Task: estimate the GGA-PBEsol result for trigonal SrMgAu2Zn2(11-20) surface (P-3m1) (film 4.5 angstroms in thickness).
Answer: N(E) within ~0.2 eV of E_F 0.522 states/eV per atom

Q: What does r²SCAN+SOC give for tetragonal Sc2MoSi2(100) surface (P4/mbm) (film 13.3 angstroms in thickness)?
A: The N(E) within ~0.2 eV of E_F is 0.679 states/eV per atom.

Q: What does GGA-PBEsol give for orthorhombic Ca2AuGa (Amm2)?
A: The N(E) within ~0.2 eV of E_F is 0.807 states/eV per atom and the average electron speed at the Fermi level is 4.162 10⁵ m/s.

Q: What does HSE give for monoclinic Fe2Pt2Pd5(010) surface (C2/m) (film 3.8 angstroms in thickness)?
A: The N(E) within ~0.2 eV of E_F is 0.364 states/eV per atom and the spin polarization P close to the Fermi level is -9.34 %.

Task: estimate the DFT-LDA result for cubic FeRhCoGa(110) surface (F-43m) (film 8.2 angstroms in thickness).
Answer: N(E) within ~0.2 eV of E_F 0.655 states/eV per atom, spin polarization P close to the Fermi level -28.39 % and largest atomic spin magnetic moment 2.962 μ_B

Q: What does r²SCAN+SOC give for L10 TaIr(110) surface (film 8.1 angstroms in thickness)?
A: The N(E) within ~0.2 eV of E_F is 0.853 states/eV per atom.

Q: What does HSE give for tetragonal CaMgIn(100) surface (P4/nmm) (film 4.4 angstroms in thickness)?
A: The N(E) within ~0.2 eV of E_F is 0.606 states/eV per atom.

Q: What does HSE give for a thin film exposing the (010) face of Mg2ZnSi (slab thickness of about 8 Å, surface indexed in the ordered cell)?
A: The N(E) within ~0.2 eV of E_F is 0.379 states/eV per atom.